DFT results

* TiIr (Cmmm): SOGGA calculated band gap 0.00 eV [experiment: TiIr (phase not stated): band gap 0 eV (a metal, no gap)]
* hexagonal ZnLuLi (P-62m): r2SCAN+SOC calculated band gap 0.00 eV
* orthorhombic Al5InPAs5 (Pmm2): r2SCAN meta-GGA calculated band gap 1.64 eV
* hexagonal ZrBaAs2 (P6_3/mmc): MS-PBEl calculated band gap 0.00 eV